First-principles data

crystal	method	interface spacing [Å]
CdF<sub>2</sub>(110) (fluorite type)/Ir(001) interface	r2SCAN+rVV10	2.11
HfGeO<sub>4</sub>(001) (scheelite type)/Cu(001) interface	r2SCAN+rVV10	1.50